orthorhombic LiLuC in Pnma / r2SCAN+D4 / net moment 0.00 μB per atom
cubic Mg₂ZnTe in Fm3̄m / r2SCAN+rVV10 / share of sunlight that a flat surface absorbs 25 % / plasmonic quality −ε1/ε2 at 633 nm 0.96 / reflectance at 633 nm 77 % / transmittance of daylight through a film 10 nm thick 18 % / contrast of the reflectance between polarisations at 633 nm 0 points
hexagonal BaAuSb in P6̄m2 / PBEsol / net moment 0.00 μB per atom
rock salt ScN / r2SCAN+rVV10 / density-of-states mass of the electrons 0.73 mₑ / electron mass in the lightest direction 0.24 mₑ / electron mass in the heaviest direction 0.24 mₑ / electrons' distance to the next band at their edge 4.89 eV / density-of-states mass of the holes 0.97 mₑ / hole mass in the lightest direction 0.42 mₑ